With r2SCAN+rVV10, we obtain for tetragonal AlSnSe2 (aluminum tin selenide) [I4/mcm, no. 140] an imaginary part of the dielectric constant due to interband transitions at 0.5 eV of 17, an imaginary part of the dielectric constant due to interband transitions at 0.75 eV of 5.7, an imaginary part of the dielectric constant due to interband transitions at 1 eV of 3.7, an imaginary part of the dielectric constant due to interband transitions at 1.25 eV of 4.4, an imaginary part of the dielectric constant due to interband transitions at 1.5 eV of 1.9 and an imaginary part of the dielectric constant due to interband transitions at 2 eV of 2.0.